ZrSeTe, I atom occupying a Se lattice site (I_Se) in a sheet, site fraction 1/12 | r2SCAN meta-GGA (remark: doubtful) | workfunction: 4.74 eV
ordered In0.5Ga0.5P0.25Sb0.75 [No. 166], (11-20) facet, 7.9 Å thick layer | r2SCAN meta-GGA | workfunction: 4.57 eV
NiCu4 [I4/mmm], (101) surface, 9.9 Å film | r2SCAN+rVV10 | workfunction: 4.65 eV
BaMn2Ge2 [No. 139], (101) facet, 11.5 Å thick layer | HISS (remark: doubtful) | workfunction: 4.22 eV